Computed values

According to DFT (PBE), Vac_O^{0} (4-fold site) in cadmium pyrotantalate (Fd-3m) (vs. pure elements, 44 atoms/cell) (remark: doubtful: it includes the strain energy of another functional's geometry) has an E_form of 3.43 eV. At the PBE+D3(BJ) level, the copper diphosphide(001) surface (P21/c) (film thickness 13.9 Å) (remark: doubtful: it includes the strain energy of another functional's geometry) shows a surface formation energy of 1.59 J/m2. According to DFT (PBEsol), the LuIn3(111) surface (Pm-3m) (film thickness 5.2 Å) has a mean nearest-neighbour distance of 3.018 Å, a slab thickness between the outermost nuclei of 2.874 Å and a shortest interatomic contact of 3.003 Å. At the DFT (PBE) level, the (100) surface of Hf5TiC6 (C2/m) (4.8 Å film) shows a mean density of states in a window of roughly ±0.2 eV centred on E_F of 0.448 states/eV per atom.